Computed values

crystal; system; theory; remark; result
indium(III) nitride; zinc atom occupying an indium lattice site, defect charge of -1; HSE; -; onsite force constant Φii of the zinc atom along any direction 7.9 eV/Å²
β-carborundum; zinc atom occupying a silicon lattice site, charge state 0, 2 unpaired spins; HSE; rough, as its spin state depends on the k-points; "Zn self-force constant along the softest principal axis 6.3 eV/Å²; middle eigenvalue of the on-site force-constant matrix of Zn 6.3 eV/Å²; on-site force constant of Zn along the stiffest direction 15.7 eV/Å²"
β-trisilicon tetranitride; zinc atom occupying a silicon lattice site, defect charge of -2; HSE; its small supercell probably lowers the symmetry; "Zn self-force constant along the softest principal axis 13.8 eV/Å²; middle eigenvalue of the on-site force-constant matrix of Zn 15.6 eV/Å²; on-site force constant of Zn along the stiffest direction 18.6 eV/Å²"
elemental silicon; zinc on a lattice site, defect charge of -2; r²SCAN; -; onsite force constant Φii of the zinc atom along any direction 9.5 eV/Å²